Computed values

α-cristobalite SiO₂(101) with 4.9 Si-CH₃ per nm², etch step (*O)3Si(CH3) + HF(g) → (*O)2SiF(CH3) + *OH (HF breaking the Si-O back bond), 1.63 nm² surface cell
functional: HSE06-D3(BJ)//r2SCAN+rVV10
remark: r2SCAN+rVV10 missed its lab check on barriers; a higher saddle may lie on the way; the saddle covers only a later part of the step; the saddle covers only part of the step
reverse barrier: 0.35 eV

hydroxylated monoclinic HfO₂(001) with 7.6 bridging OH/nm², reaction O-H* + HfCl4 → O-HfCl3* + HCl (first ligand exchange), 1.06 nm² surface cell
functional: HSE06-D3(BJ)//r2SCAN+rVV10
remark: r2SCAN+rVV10 missed its lab check on barriers; a higher saddle may lie on the way; a lower path may exist; the saddle covers only a later part of the step; the saddle covers only part of the step
reverse barrier (from the adsorbed products): 0.66 eV

H-terminated Ge(110) except at the reaction site, reaction GeH3SiH3(g) → GeH3* + SiH3* (dissociative adsorption) at two bonded surface atoms (bare Ge and bare Ge), 1.36 nm² surface cell
functional: HSE06-D3(BJ)//r2SCAN+rVV10 with a ωB97M-V cluster correction
remark: r2SCAN+rVV10 missed its lab check on barriers; a lower path may exist; other bonds change too; the product isn't quite the equation's
reverse barrier: 0.87 eV